DFT results

According to DFT (LDA), Sr2HfSnO6 (P4/mmm) has a formation energy of -3.20 eV atom⁻¹.